{"formula": "NH₂/NH-terminated β-Si₃N₄(0001) (6.0 NH₂/nm², 6.0 NH/nm²)", "case": "etch step (*N)2(*NH)Si(OCH3) + H2O(g) → (*N)2(*NH)Si(OH) + CH3OH(g) (H2O replacing OCH3), in-plane cell area of 1.50 nm²", "xc": "HSE06-D3(BJ)//r2SCAN+rVV10 with a ωB97M-V cluster correction", "remark": "r2SCAN+rVV10 missed its lab check on barriers; a lower path may exist", "activation barrier (from the adsorbed state) [eV]": 2.62, "transition-state energy (relative to the separated reactants) [eV]": 2.14, "reverse barrier (from the adsorbed products) [eV]": 2.90}
{"formula": "cassiterite (SnO₂)", "case": "gallium-gallium pair (Ga_Sn–Ga_Sn), charge -1, spin 1/2, about Cs symmetry, nucleus: Ga with 6 O at 1.92 to 2.17 Å, part of the defect, 2.17 Å from the atom with the most spin", "xc": "PBEsol on HSE06 geometries", "remark": "the isotropic part lacks core polarization", "isotropic ⁶⁹Ga hyperfine coupling a [MHz]": -41.6, "axial ⁶⁹Ga hyperfine coupling b (A∥ = a + 2b) [MHz]": -0.41}
{"formula": "an O vacancy holding two H in amorphous In-Ga oxide (In:Ga = 1:5)", "case": "8 sampled sites that can trap electrons, Fermi level at the conduction band minimum", "xc": "HSE06 (relaxed in HSE06)", "remark": "a learned potential made the glass; not checked against measurements", "share of sites whose stable charge is +2 [%]": 75, "share of sites whose stable charge is 0 [%]": 25}
{"formula": "amorphous In-Zn-O with In:Zn = 2:1", "case": "Zn atom (bonded to 4 O; 3.00 Å from the defect) at interstitial H (charge -1; as H on metal; nearest metals In at 1.9 Å, In at 2.0 Å, Zn at 2.5 Å, Zn at 2.8 Å and In at 3.0 Å)", "xc": "r2SCAN meta-GGA", "remark": "not checked against measurements; a learned potential made the glass; usually not the lowest form at this charge; without the cell's charged background, about 0.2 eV higher per unit of positive charge; with the core hole its sign may differ", "initial-state Zn 1s binding-energy shift (relative to its element's mean in the defect-free film) [eV]": 0.16, "initial-state Zn 1s binding-energy shift (relative to the same atom without the defect) [eV]": 0.08}
{"formula": "Si(100)-(2×1), with one H on each dimer atom", "case": "reaction Si-H* + AlEt3 → Si-Et* + AlHEt2 (ligand's swap with surface hydrogen), 1.18 nm² cell", "xc": "r2SCAN+rVV10", "remark": "not checked against measurements", "activation barrier (from the adsorbed state) [eV]": 0.90, "transition-state energy (relative to the separated reactants) [eV]": 0.23, "reverse barrier (from the adsorbed products) [eV]": 0.87, "overall barrier (largest rise from any state to a later one, desorption included) [eV]": 0.90}
{"formula": "Ir(CH₂CHCH₂)(CO)₃ + H → Ir(CO)₃ + CH₃CHCH₂ reaction with all species adsorbed on Ir(100)", "xc": "harmonic transition-state theory on r2SCAN+rVV10//rev-vdW-DF2", "remark": "the same calculation in rev-vdW-DF2 missed its lab check on barriers; only an estimate, as no saddle converged", "log10 of the forward rate constant in s⁻¹ (200 °C, per site at unit coverages)": 5.8, "log10 of the forward rate constant in s⁻¹ (300 °C, per site at unit coverages)": 7.0, "log10 of the forward rate constant in s⁻¹ (400 °C, per site at unit coverages)": 7.9, "log10 of the backward rate constant in s⁻¹ (300 °C, per site at unit coverages)": 8.1}
{"formula": "amorphous In-Ga-Zn oxide (In:Ga:Zn = 5:1:6)", "case": "O atom (bonded to 2 In and 1 Ga; 2.84 Å from the defect) at an O vacancy holding one H (charge +1; as H on metal; the missing O was bonded to 2 In and 2 Zn; nearest metals Zn at 2.0 Å, In at 2.1 Å, In at 2.1 Å, Ga at 3.7 Å and Ga at 3.7 Å)", "xc": "HSE06 on r2SCAN geometries", "remark": "such values missed their lab check; a learned potential made the glass; includes a lasting rearrangement of the glass", "quadrupole coupling C_Q of ¹⁷O [MHz]": 4.70}
{"formula": "SiH2I adsorbed on Si-terminated Mo3Si(110) precovered with 14.8 F per nm²", "case": "1.35 nm² cell", "xc": "RPBE//rev-vdW-DF2", "remark": "the same calculation in rev-vdW-DF2 missed its lab check on clean surfaces; the surface itself rearranges; the layer rearranges into a lower form than its reference; the layer has a lower arrangement that the search missed; may include a further rebuilding of the surface", "formation energy (against SiH4(g), HI(g) and H2(g)) [eV]": 0.55}
{"formula": "Sb replacing the dangling-bond Ge (backed by two Ge and one O) near Al₂O₃ on Ge(001)", "case": "0.8 Å deep in Ge, interface 1, top Al₂O₃/Ge(001) interface", "xc": "TASK", "remark": "one site in one model; the same calculation in HSE06 missed its lab check", "transition level above valence band of Ge (0/-1) [eV]": 0.31, "transition level above valence band of Ge (-1/-2) [eV]": 0.63}
{"formula": "near-interface V_Si decorated with H at the HfO₂–Si(001) interface", "case": "3.1 Å deep in Si, interface 1, top HfO₂/Si(001) interface", "xc": "r2SCAN meta-GGA", "remark": "one site in one model; includes a wider rearrangement of the stack; its rebonding leaves an atom further out short of a bond; the passivant doesn't stay bonded at the defect; its depth differs with its charge; not checked against measurements", "binding energy (positive if bound) relative to interstitial H 7.9 Å into the Si (Fermi level at the VBM of Si) [eV]": 1.76}
{"formula": "initial complex of TaI₅ with SiH(CH₃)₃ on the gas-phase ligand-exchange pathway to TaHI₄ + SiI(CH₃)₃", "case": "multiplicity: singlet", "xc": "PBE0-D3(BJ)//ωB97X-D3(BJ)", "remark": "not checked against measurements", "enthalpy at 298 K relative to the separated reactants [kJ/mol]": -57.2}
{"formula": "ordered Hf₀.₅Zr₀.₅O₂", "sg": "Pc", "case": "nitrogen-strontium pair (N_O–Sr_Hf), polar orthorhombic phase, Hf and Zr in alternate (001) planes, charge +1, at a 3-fold site of O, C1 symmetry, local vibrational mode: the only one", "xc": "RPBE at r2SCAN's lattice", "remark": "its lab check passed, but had no case like this", "harmonic wavenumber [cm-1]": 890}
{"formula": "substitutional W on an Zn site with added H near the amorphous HfO₂/amorphous InGaZn₄O₇ interface", "case": "in the amorphous InGaZn₄O₇, 2.7 Å away from interface 1", "xc": "HSE06 hybrid DFT", "remark": "one site in one model; one charge is only metastable; the glass itself may hold the carrier; includes a wider rearrangement of the stack; an unsure charge correction; its depth differs with its charge; not checked against measurements", "transition level above valence band of amorphous InGaZn4O7 (+4/+3) [eV]": 2.60, "transition level above valence band of amorphous InGaZn4O7 (+4/+2) [eV]": 2.57}
{"formula": "bare In0.5Ga0.5As(110)", "case": "O atom (bonded to Mo) of intact adsorbed MoO2Cl2, coverage 0.69 per nm²", "xc": "r2SCAN ΔSCF on r2SCAN+rVV10 geometries", "remark": "its lab check passed, but had no case like this; the alloy is an ordered stand-in; less sure, as electrons probably drifted into a level that the hole pulls down", "core-level O 1s binding energy (from the vacuum level of the adsorbate-free surface, calibrated to one measured line) [eV]": 535.65}
{"formula": "(CH₃)₂NNH₂* dissociation into N(CH₃)₂* and NH₂* on Rh(111) with 7.9 preadsorbed NH per nm²", "case": "A = 1.01 nm²", "xc": "harmonic transition-state theory on r2SCAN+rVV10//rev-vdW-DF2", "remark": "the same calculation in rev-vdW-DF2 missed its lab check on clean surfaces' barriers; the layer rearranges into a higher form than its reference, and a lower one may exist; the slab's lower magnetic state isn't used; may be too fast, as any rise to the separated fragments isn't counted", "log10 of the forward rate constant in s⁻¹ (200 °C)": -0.5, "log10 of the forward rate constant in s⁻¹ (300 °C)": 1.5, "log10 of the forward rate constant in s⁻¹ (400 °C)": 3.0, "log10 of the reaction probability per collision from the gas (300 °C, if the layer doesn't block it)": -8.9}
{"formula": "amorphous As2Se3", "case": "one Ar atom, at one cell's bottleneck, centred 1.71 Å from the nearest atom of the undisturbed glass, closest contact Ar to As 3.07 Å, at the transition state", "xc": "r2SCAN+rVV10", "remark": "a learned potential made the glass; a lower path may be missing; the top is approximate, as no saddle converged", "harmonic wavenumber of the guest with the glass held still (highest mode) [cm-1]": 170, "harmonic wavenumber of the guest with the glass held still (2nd highest mode) [cm-1]": 70}
{"formula": "initially clean asymmetric-dimer Ge(100)-p(2×2) with HF added to a coverage of 0.8 × 10¹⁴ cm⁻²", "case": "recoil ejection of H from the surface, H recoil perpendicular to and away from the surface, site 0.14 Å below the outermost atom, 1 H–Ge surface bond, cell area 1.28 nm², 0 K", "xc": "RPBE on r2SCAN geometries", "remark": "the same calculation in r2SCAN missed its lab check on differences between elements' cohesive energies", "frozen-atom removal energy (to take neutral H far away with every atom frozen) [eV]": 2.90}
{"formula": "CH₂CHCO* dissociation to CHCHCO* + H* at the (111) surface of nickel", "xc": "harmonic transition-state theory on rev-vdW-DF2", "remark": "this method missed its lab check on barriers", "log10 of the forward rate constant in s⁻¹ (200 °C)": 9.5, "log10 of the forward rate constant in s⁻¹ (300 °C)": 10.2, "log10 of the forward rate constant in s⁻¹ (400 °C)": 10.6, "log10 of the backward rate constant in s⁻¹ (300 °C, per site at unit coverages)": 7.9}
{"formula": "wurtzite GaN", "sg": "P6₃mc", "case": "calcium-phosphorus pair (Ca_Ga–P_N), ground-state structure at each charge state q", "xc": "HSE06 hybrid DFT", "remark": "not checked against measurements", "relaxation volume (charge 0) [Å³]": 24.4, "slope of the formation energy with tensile biaxial strain in the (001) plane (charge 0) [meV/%]": -638, "slope of the formation energy with tensile strain under uniaxial stress along [100] (charge 0) [meV/%]": -217}
{"formula": "bare Pd(111) surface", "case": "surface Pd atom (bonded to H and 9 Pd; level with the adsorbate-free surface's top heavy atom; one of 2 alike) beside reacted B2H6 (split into B2H5 (on Pd) and H (on Pd)), θ = 0.95 nm⁻²", "xc": "r2SCAN ΔSCF on r2SCAN+rVV10 geometries", "remark": "its lab check passed, but had no case like this; other products may be lower", "core-level Pd 3d5/2 binding energy (from the Fermi level, calibrated to one measured line) [eV]": 335.13, "core-level Pd 3d5/2 binding-energy shift (relative to the substrate's own line) [eV]": 0.04, "initial-state part of the Pd 3d5/2 shift (relative to the substrate's own line) [eV]": -0.26, "final-state (screening) part of the Pd 3d5/2 shift (relative to the substrate's own line) [eV]": 0.30}
{"formula": "RuO₂", "sg": "P4₂/mnm", "case": "rutile-type, [110] uniaxial tension, all other stress components relaxed", "xc": "r2SCAN meta-GGA", "remark": "run without spin, though a magnetic state lies lower at the highest stress", "lowest phonon frequency (over a small supercell's wavevectors without the translations, negative if imaginary, at 2.5% tensile strain) [THz]": 1.63}
{"formula": "hydroxylated wurtzite ZnO(10-10) with 3.0 terminal OH, 3.0 bridging OH and 3.0 H₂O per nm²", "case": "N atom (in C4H12NSi; bonded to 2 C and Si) of the adsorbed product of the step O-H* + SiH2(NEt2)2 → O-SiH2(NEt2)* + HNEt2, θ = 0.75 nm⁻²", "xc": "r2SCAN+rVV10", "remark": "the product may have lower forms", "bond length N-C [Å]": 1.46, "bond length N-Si [Å]": 1.72, "height above the adsorbate-free surface's top heavy atom [Å]": 1.8}
{"formula": "Si₂CN₄", "sg": "Aea2", "case": "interstitial argon", "xc": "r2SCAN with HSE06 band edges", "remark": "the carriers may be the host's own; a lower state may be missing; a charge may not be stable; an unsure finite-size correction; the host's gap may be too narrow", "transition level above valence band (-2/-4) [eV]": 5.49, "transition level below conduction band (-2/-4) [eV]": 0.28}
{"formula": "wurtzite AlN", "sg": "P63mc", "case": "Li on Al's site next to Sc on Al's site, charge +1, spin 3/2, about Cs symmetry, nucleus: Li with 4 N at 1.99 to 2.11 Å, part of the defect, 2.11 Å from the atom with the most spin", "xc": "DD-PBE0 on HSE06 geometries", "isotropic ⁷Li hyperfine coupling a [MHz]": -0.43, "axial ⁷Li hyperfine coupling b (A∥ = a + 2b) [MHz]": -1.23, "quadrupole coupling eQVzz/h of ⁷Li [MHz]": 0.14, "net spin on the atom (in its Voronoi cell) [electrons]": 0.122}